## Hg2Zn5S6Se (space group P1), neutral missing mercury atom (next to 4 S), supercell of 28 atoms
TM results
theoretical max. energy gap near E_F: 1.365 eV
theoretical gap between the highest occupied and lowest unoccupied levels: 0.000 eV

## Ba2AgZn3 (space group Fmmm), neutral Zn interstitial, 24-atom cell
r²SCAN results
near-Fermi-level density of states (DOS, window half-width ≈ 0.4 eV): 0.685 states/eV per atom

## In2AlN3 (space group P-3m1), (10-10) surface, 10.9 Å thick film
PET-OMat-S (machine-learned potential) results
surface energy γ: 1.58 J m-2

## YBr3 (yttrium tribromide) (space group R-3), 2D sheet, 3-layer-thick film
HISS results
theoretical electronic band gap: 5.71 eV